{"formula": "GdBrCl2", "sg": "C2/m", "xc": "r2SCAN+rVV10", "VB effective density of states at 300 K [cm^-3]": 7.4e+19, "spacing between the uppermost valence band and the next one of like spin [eV]": 0.09}